Simulation summary

ZnO (P63mc) with Br on 2.78% of the O sites (1.2×10²¹ cm⁻³), periodic array of neutral dopants, at the undoped r2SCAN lattice
functional: r2SCAN
remark: not checked against measurements
mean linear eigenstrain of the cell: 0.751 %
relative c-axis expansion expected on cell optimization: 0.885 %
stress-free strain perpendicular to c: 0.684 %
dopant lattice expansion coefficient β = (Δa/a)/N: 6.39 Å³
calculated bandgap variation arising from impurity-induced lattice strain alone: -0.036 eV

crystalline SiGe (F-43m) containing 6.25 Sn_Si impurities per hundred Si sites (1.5×10²¹ cm⁻³), ordered alloy, periodic dopants in charge state q = 0, undoped lattice parameters from r2SCAN
functional: r2SCAN
remark: not checked against measurements
mean linear eigenstrain of the cell: 0.608 %
dopant lattice expansion coefficient β = (Δa/a)/N: 4.15 Å³
calculated bandgap variation arising from impurity-induced lattice strain alone: 0.028 eV